Simulation summary

When cleavage on the (01-12) plane of LiNbO3 in R3c (LiNbO3-type structure, cut between atomic planes 0.98 Å apart, with Li outermost on one side and O on the other) is calculated with PBEsol on rescaled r2SCAN geometries (remark: not checked against measurements), the peak cohesive stress in unrelaxed cleavage, approximated by the stress at r2SCAN's peak-stress opening is 18.7 GPa.